DFT results

## ScV6Ge6 (space group P6/mmm)
DFT-r2SCAN results
compression modulus: 154 GPa